Formula  Space group  Case  Theory  Remark  Result
Pd₅HgSe  P4/mmm  DFT-r2SCAN optimised crystal structure  r2SCAN + Boltzmann transport with a constant mean free path  not checked against measurements  transverse orbital magnetoresistance Δρ/ρ (averaged over three axes, with field times mean free path at 100 T nm) 2.3 %; transverse orbital magnetoresistance Δρ/ρ (averaged over three axes, with field times mean free path at 1000 T nm) 48 %; longitudinal orbital magnetoresistance Δρ/ρ (averaged over three axes, with field times mean free path at 100 T nm) 0.66 %; longitudinal orbital magnetoresistance Δρ/ρ (averaged over three axes, with field times mean free path at 1000 T nm) 15 %
initially bare diamond(100), with symmetric dimers (2×1), after adsorbing 7.9 F per nm²  -  removal of one surface atom as CF4(g), 1.01 nm² cell  rev-vdW-DF2//r2SCAN+rVV10  not checked against measurements; an upper bound; r2SCAN+rVV10's magnetism here may be an artefact  removal energy (at the easiest site found, with any ligands taken from the surface) 8.84 eV
germanium-doped GaAs (F-43m) with a dopant concentration of 8.1×10²⁰ atoms/cm³ (3.7% of the arsenic replaced)  -  periodic charge-neutral doping, pristine r2SCAN lattice constants, SOC not included  HSE06 on r2SCAN geometries  this method missed its lab check  rise of the absorption edge 0.367 eV; optical effective mass of the holes 0.400 m_e; unscreened plasma energy 1.67 eV
amorphous SiO2 with 4.1 OH per nm²  -  band of the bend of OH bonded to Si (the higher in wavenumber of 2 such; one mode per cell) at the reacting site before the step O-H* + O-SiH3* → (O)2SiH2* + H2 (earlier: SiH3(NiPr2) binds at O-H and loses NiPr2 as HNiPr2), 1.5 nm² cell  r2SCAN+rVV10  one small patch, and a learned potential made the glass  share of the named motion in the band 69 %
hydroxylated monoclinic HfO₂(1̄11) surface (2.3 terminal OH/nm², 2.3 bridging OH/nm²)  -  surface Hf atom (bonded to 7 O; 1.8 Å below the adsorbate-free surface's top heavy atom) beside intact adsorbed HfCl4, surface coverage 0.76 nm⁻²  r2SCAN ΔSCF on r2SCAN+rVV10 geometries  its lab check passed, but had no case like this; partly dissociated, with a bond stretched by over 18%; its calibration, in a metal, may not carry over; at best metastable, as a reacted form is lower; a bond of the surface opens; less sure for a transition metal in a compound  core-level Hf 4f7/2 binding energy (from the vacuum level of the adsorbate-free surface, calibrated to one measured line) 21.32 eV
Rh  Fm3̄m  [112̄]-oriented open step edge on the (111) face, unreconstructed monatomic step, vicinal (132) surface, terrace width 5.3 Å, Rh atom with coordination number 11 (cutoff 3.20 Å)  GGA-PBEsol  -  outward displacement from the bulk site (normal to the vicinal surface) 0.03 Å; mean change in its bond lengths from the bulk -0.3 %; centre of its occupied d states (relative to the Fermi level) -2.96 eV
Fe adatom on free-standing 1L 1H-WSe₂ with a V_W + 3V_Se defect complex of adjacent sites, cut from the upper face  -  adsorbed from above  r2SCAN+rVV10  -  Bader charge of Fe 0.56 e; Hirshfeld moment of Fe 2.63 μB; net spin moment 2 μB; shortest Fe-Se distance 2.40 Å; shortest Fe-W distance 2.58 Å
β-Si₃N₄  -  Al substitutional on Si neighboring a C substitutional on Si, charge -1, atom: N with 1 C at 1.45 Å, 1 Si at 1.73 Å and 1 Al at 1.86 Å, 1.4 Å from the defect  r2SCAN ΔSCF  such values missed their lab check  core-level N 1s binding-energy shift (relative to the same site in the perfect crystal) -0.65 eV; core-level N 1s binding-energy shift (relative to the mean over N's sites in the perfect crystal) -0.95 eV; initial-state part of the N 1s shift (relative to the same site in the perfect crystal) -0.59 eV; final-state (screening) part of the N 1s shift (relative to the same site in the perfect crystal) -0.06 eV
aqueous equilibrium [Sb(OH)4]⁻ + C4H6O6 ⇌ [Sb(C4H3O6)(OH)]⁻ + 3 H2O  -  ligand, in any protonation state: L-tartrate  ωB97M-V/C-PCM//B3LYP-D4 with no outer waters  not checked against measurements, and ωB97M-V/SMD's mean absolute error on binding constants is 8.1 log units  log10 of the equilibrium constant at 25 °C 12.2
diamond cubic Si  Fd-3m  interstitial Mo, charge +1, spin 1/2, about C3v symmetry, nucleus: Si with 4 Si at 2.35 to 2.36 Å, 4.52 Å from the atom with the most spin, mean of 3 alike  DD-PBE0 on HSE06 geometries  sensitive to the k-mesh; the isotropic part lacks core polarization  isotropic ²⁹Si hyperfine coupling a -6.01 MHz; axial ²⁹Si hyperfine coupling b (A∥ = a + 2b) -0.36 MHz
180° domain wall on (010) in ferroelectric orthorhombic Pca2_1 HfO₂ with Al substituted for Hf at the wall  -  with the tetragonal pattern reversed and the polar layers in register, which is locally Pbca, at +1% biaxial strain across the polar axis, charge -1, defect at (0, 0, 0) of the non-polar parent's cell, one defect per 53 Å² of wall, wall moving with oxygen crossing the cation plane  PBEsol on r2SCAN+rVV10 geometries  not checked against measurements  barrier for the same area of wall without the defect 0.836 eV
glassy InGaZnO₄  -  Zn atom (bonded to 6 O; to 5 O without the defect; 3.12 Å from the defect) at an O vacancy holding one H (charge -1; as H on metal; the missing O was bonded to 1 In, 1 Ga and 2 Zn; nearest metals Zn at 1.9 Å, Zn at 2.1 Å, In at 2.7 Å, Ga at 2.7 Å and Zn at 3.1 Å)  r²SCAN  such values missed their lab check; a learned potential made the glass; metals trap two of the electrons, and in HSE06 such forms are almost never as stable as charge +1  quadrupole coupling C_Q of ⁶⁷Zn -11.5 MHz; field-gradient asymmetry η 0.46
amorphous Si2N2O  -  one Ar atom, at one cell's bottleneck, in a ring of 5 Si, 4 N and 1 O atoms, centred 1.82 Å from the nearest atom of the undisturbed glass, closest contact Ar to O 2.37 Å  rev-vdW-DF2 on r2SCAN+rVV10 geometries  not checked against measurements; a learned potential made the glass  barrier to permeation (highest point of the easiest path through the glass, relative to the free gas) 5.48 eV; barrier to diffusion (highest point of the easiest path through the glass, relative to the lowest site) 5.28 eV
SiH on the (111) surface of copper  -  -  optB88-vdW//rev-vdW-DF2  the same calculation in rev-vdW-DF2 missed its lab check  formation energy (against SiH4(g) and H2(g)) 0.03 eV
Al₂O₃(0001) (α phase, clean surface)  -  surface Al atom (bonded to 5 O; 1.5 Å below the adsorbate-free surface's top heavy atom) beside reacted SiMe2(NMe2)2 (split into C4H12NSi (on Al and O) and C2H6N (on Al)), surface coverage 0.73 nm⁻²  HSE06 ΔSCF on r2SCAN+rVV10 geometries  its lab check passed, but had no case like this; its calibration, in a metal, may not carry over; other products may be lower  core-level Al 2p3/2 binding energy (from the vacuum level of the adsorbate-free surface, calibrated to one measured line) 78.79 eV
the gas-phase dissociative electron attachment e⁻ + SiF3(NEt2) → SiF3⁻ + NEt2  -  -  PBE0-D3(BJ)//ωB97X-D3(BJ)  not checked against measurements  thermochemical threshold energy at 0 K 2.00 eV
reaction MoI₂* + H* → MoI* + HI* on Si-terminated tetragonal MoSi₂(112)  -  -  rev-vdW-DF2  this method missed its lab check; the saddle has no imaginary mode on a rigid slab; the top lies below the separated reactants or products  activation barrier from the separately adsorbed reactants 1.90 eV
fragmentation of an isolated InH₃(C₂H₄) molecule into InH₃⁻ and C₂H₄ upon electron attachment  -  -  CCSD(T)//ωB97X-D3(BJ)  not checked against measurements  thermochemical threshold energy at 0 K -0.24 eV
gaseous InMe(dmae)  -  name: (2-dimethylaminoethoxo)(methyl)indium  PBE0-D3(BJ)//ωB97X-D3(BJ)  not checked against measurements  vertical ionization energy 6.48 eV; adiabatic ionization energy 5.46 eV; vertical electron affinity 0.65 eV; adiabatic electron affinity 1.24 eV; anion vertical detachment energy 1.63 eV
amorphous oxide with a metal composition of In:Ga:Zn = 2:2:1  -  Ga atom (bonded to 4 O at 1.80 to 1.85 Å), melt-quench model no. 2, without defects  r2SCAN with semicore states  such values missed their lab check; a learned potential made the glass  quadrupole coupling C_Q of ⁷¹Ga -16.7 MHz
gas-phase reaction SiH4 → SiH3 + H  -  -  a collision-limit estimate on PBE0-D3(BJ) with Lindemann falloff  not checked against measurements  log10 of an upper bound on the rate constant in s⁻¹ (300 °C, in 100 Pa of N2) -19.7
W(CO)₆ on a suspended single layer of MoS₂  -  molecularly adsorbed at 0.72 per nm²  RPBE-D3//r2SCAN+rVV10  not checked against measurements  adsorption energy (negative if bound) -0.43 eV
N-terminated rock-salt TaN(111) / bcc Mo(110) junction  -  bottom-up sequence, lattice matching 5:6 (surface cells), largest strain 0.7%, in-plane rotation of close-packed rows 19° per successive crystal  r²SCAN  this method missed its lab check; an idealized interface  work of adhesion (between the lower TaN and the upper Mo) 2.52 J/m²
wurtzite AlN with Be on 16.7% of the cation sites and Sn on 16.7% of the cation sites  -  stress-free, one quasi-random Al32Be8Sn8N48 cell  GGA-PBEsol  not checked against measurements  lattice constant a 3.133 Å; lattice constant c 5.031 Å
aqueous cleavage of the Si-H bond of Si-H at a corner of a ten-atom cage cut from silicon and capped with H, as on a (111) face (a cluster model of silicon) by HF  -  3 extra explicit H2O, [etchant] = 1 M, direct route, no adduct  ωB97M-V/SMD//B3LYP-D4  this method missed its lab check  gas-phase electronic part of the Gibbs energy barrier at 25 °C 100.5 kJ/mol; continuum solvation part of the Gibbs energy barrier at 25 °C -8.3 kJ/mol; zero-point part of the Gibbs energy barrier at 25 °C -10.7 kJ/mol; thermal enthalpy part of the Gibbs energy barrier at 25 °C 4.6 kJ/mol; entropic (-TΔS) part of the Gibbs energy barrier at 25 °C 41.6 kJ/mol
4H-SiC  -  Ni substitutional on Si, 4H polytype, charge 0, spin 1, on the hexagonal site of Si, about Cs symmetry, nucleus: Si with 4 C at 1.88 to 1.89 Å, 3.1 Å from the atom with the most spin, mean of 2 alike  DD-PBE0 on HSE06 geometries  -  net spin on the atom (in its Voronoi cell) 0.014 electrons
thermally activated atomic layer deposition of CoSi on (100)-oriented, Co/Si-terminated CoSi via alternating pulses of Co(acac)3 (first) and SiH₂I₂ (second)  -  doses: 10 Pa for 2 s then 100 Pa for 10 s, with 5 s purges, acac: acetylacetonate  a mean-field microkinetic model on optB88-vdW//rev-vdW-DF2 (worse than guessing on published processes)  this model missed its lab check; the model has no sink for the precursor's carbon, so any that stays limits growth; some by-products' volatility is assumed; no growth of CoSi, with solid C favoured; that may be false, as this functional puts deposition too far uphill; not yet steady  net Co growth per cycle (300 °C) 0.00 atoms/nm²; net Si growth per cycle (300 °C) 0.0089 atoms/nm²
hydroxylated monoclinic ZrO2(-111), with 4.5 bridging OH per nm²  -  reaction O-[C3H9Si]* + Zr(NMe2)4 → O-Zr(NMe2)3* + [C3H9Si]NMe2 (Zr(NMe2)4 = tetrakis(dimethylamido)zirconium) at a full inhibitor layer of (dimethylamino)trimethylsilane (bound by SiMe3(NMe2) + H* → SiC3H9* + C2H7N; 3.0 per nm²), 1.33 nm² cell  HSE06-D3(BJ)//r2SCAN+rVV10  not checked against measurements  reaction energy (from the separated reactants to the adsorbed products) 2.01 eV; reaction energy (from the separated reactants to the separated products) -0.15 eV
interstitial Ir in amorphous MoN  -  starting positions at the largest voids, after relaxation, mean over sites  RPBE on r2SCAN geometries  not checked against measurements; a learned potential made the glass  solution energy (against bulk Ir) 1.31 eV
the reaction TiBr4* + Si* → TiBr3* + SiBr* on Si-terminated C54-TiSi2(111)  -  -  harmonic transition-state theory on rev-vdW-DF2  this method missed its lab check on barriers; the surface itself rearranges; the barrier may be too low, as DFT didn't follow the whole path  log10 of the forward rate constant in s⁻¹ (200 °C, per site at unit coverages) 8.9; log10 of the forward rate constant in s⁻¹ (300 °C, per site at unit coverages) 9.5; log10 of the forward rate constant in s⁻¹ (400 °C, per site at unit coverages) 10.0
BN  F4̄3m  Ti in an interstitial position, lowest-energy structure on the migration pathway  GGA-PBEsol  a rival form or path lies close; not checked against measurements  lowest principal value of the elastic dipole (positive if it expands the crystal) (charge +2, Fermi level at the valence band top) 39.1 eV; middle principal value of the elastic dipole (positive if it expands the crystal) (charge +2, Fermi level at the valence band top) 48.8 eV; highest principal value of the elastic dipole (positive if it expands the crystal) (charge +2, Fermi level at the valence band top) 50.3 eV
the gas-phase protolysis GeCl4 + N2H4 → GeCl3NHNH2 + HCl  -  -  PW6B95-D3(BJ)//ωB97X-D3(BJ)  -  reaction enthalpy at 298 K 36.0 kJ/mol